Simulation summary

With r2SCAN meta-GGA, we obtain for KSn2 in Fd-3m (remark: doubtful) a ΔEf of -0.2 eV per atom.
Calculations on CsAuO in Cmcm with DFT (PBE) yield a ΔEf of -0.8 eV per atom.
With rev-vdW-DF2, we obtain for SnCd7S2Se6 in P4mm a ΔEf of -0.5 eV per atom.
With MACE-MPA-0+D3(BJ) (machine-learned potential), we obtain for In2Ga2AsBi3 in R3m a ΔEf of 0.0 eV per atom.
With PET-OMat-S (machine-learned potential), we obtain for Cu2In3Sn in Amm2 a ΔEf of 0.1 eV per atom.
Calculations on Pb2SSe in R-3m with DFT (PBE) yield a ΔEf of -0.6 eV per atom.
Calculations on TaMoN2 in Pmm2 with r2SCAN meta-GGA (remark: doubtful: it includes the strain energy of another functional's geometry) yield a ΔEf of -0.9 eV per atom.
With SevenNet-0 (machine-learned potential), we obtain for MoNbCrN3 in Imm2 a ΔEf of -0.5 eV per atom.
With DFT-LDA, we obtain for rutile GeO2 in P42/mnm a ΔEf of -2.0 eV per atom. Measurements on GeO2 (P42/mnm) find a formation enthalpy of -580.2 kJ/mol, or -2.0045 eV/atom (crII, 298.15 K).
Calculations on Pb3SnTi2O9 in P4/mmm with DFT (PBEsol) yield a ΔEf of -2.0 eV per atom.
Calculations on RuCoNi in Cm with DFT (PBEsol) yield a ΔEf of 0.1 eV per atom.
With DFT (PBEsol), we obtain for SnSi3 in Cm a ΔEf of 0.2 eV per atom.
With r2SCAN meta-GGA, we obtain for TiTaMo4 in Amm2 (remark: doubtful: it includes the strain energy of another functional's geometry) a ΔEf of -0.1 eV per atom.
Calculations on NbMo3N4 in C2/m with PET-OMAD-S (machine-learned potential) yield a ΔEf of -0.8 eV per atom.
Calculations on Si6O in P-31m with DFT-LDA (remark: doubtful: it includes the strain energy of another functional's geometry) yield a ΔEf of 0.2 eV per atom.
Calculations on Ga4Al3As7 in Cm (Cm order with 43% unlike pairs) with MACE-MPA-0 (machine-learned potential) yield a ΔEf of -0.4 eV per atom.